When AuTi6Sb in Pm-3, No. 200 is calculated with DFT (r2SCAN), the average QTAIM charge of Ti is 0.72 e, the average QTAIM charge of Au is -2.55 e and the average QTAIM charge of Sb is -1.79 e.

When Sn4MgSc in I4/mcm, No. 140 is calculated with DFT (r2SCAN), the density of states at the Fermi energy is 0.54 per eV per atom.

When Na2PaI8 in C2/m is calculated with r2SCAN+rVV10, the orbital-resolved DOS at EF for Pa 6d (eV⁻¹ per Pa atom) is 0.00, the orbital-resolved DOS at EF for Pa 5f (eV⁻¹ per Pa atom) is 0.17 and the orbital-resolved DOS at EF for I 5p (eV⁻¹ per I atom) is 0.041.

We ran DFT (r2SCAN) on Pt3BaGeP in Cmcm, No. 63 and found that its bandgap calculated with spin–orbit coupling (SOC) is 0.00 eV.